Simulation summary

Formula; Case; Theory; Remark; Result
V_O near the SiO2/Si0.75Ge0.25(001) interface, Si0.75Ge0.25 strained to Si; 5.7 Å into the amorphous SiO2 from interface 1, total charge 0, reaction: Si-Si + HF → Si-F + H-Si; RPBE; "one path at one site in one model; not checked against measurements"; "transition-state energy, ETS, with the bare neutral site and HF in the gas phase as the energy zero 1.85 eV; final-state energy relative to the isolated neutral site and gas-phase HF -1.24 eV"
a regular Si-O bond near the interface of HfO2/SiO2 on Si(110); 1.0 Å into the amorphous SiO2 from interface 1, the upper (110) face of Si against SiO2, total charge 0, reaction: among the atoms of Si-O + HF, a step that breaks O-H and F-H and forms O-H, Si-F, O-Hf and Si-F; hybrid DFT (HSE06); "one path at one site in one model; a more direct path may be much lower; an end point may not be fully relaxed; not checked against measurements"; transition-state energy, ETS, with the bare neutral site and HF in the gas phase as the energy zero 1.00 eV